First-principles data

formula, space group, system, theory, remark, Voronoi spin population of the atom [electrons]
monoclinic HfO2, "P21/c, No. 14", "nearest-neighbor V_O–Ba_Hf pair, charge +1, spin 1/2, on the O site with 3 Hf at a mean 2.08 Å, about C1 symmetry, nucleus: Hf with 7 O at 2.02 to 2.32 Å, 4.81 Å from the atom with the most spin", hybrid DFT (HSE06), this charge is never the stable one, 0.000